compound  symmetry  case  functional  remark  result
InCuSnS3  P2_1/m, monoclinic  -  DFT-r2SCAN  -  transverse acoustic velocity vT in polycrystalline form 1.667 km/s; Debye temperature from elastic wave velocities 202.6 K
MgNb2Si2  P4/mbm, tetragonal  on the lattice of MgMo2Si2  SOGGA  -  electronic density of states near the Fermi level (within about 0.2 eV) 0.688 states/eV per atom
Lu2IrNi3  R-3m, rhombohedral  -  DFT-PBEsol  -  lowest zone-center optical phonon frequency (negative if imaginary) 90.06 cm^-1
Al4B2As3Sb3  P3m1, trigonal  -  optB88-vdW  doubtful: it includes the strain energy of another functional's geometry  heat of formation 0.10 eV/atom